Crystal & System & Functional & Remark & Δ(V_vac,top − V_vac,bottom) [mV] & Switchable P_2D (half the absolute change in vertical dipole per area) [pC/m] \\
\hline
SnSSe/HfSe2 heterobilayer (SnSSe on top, ordered S-Sn-Se from the bottom) under interlayer sliding from AbC AbC to AbC BcA stacking & site letters run upward, cations lowercase and anions uppercase, layers constrained to equal in-plane lattice constants & HSE06-D3(BJ) on r2SCAN+rVV10 geometries & not checked against measurements & -15.1 & 0.067 \\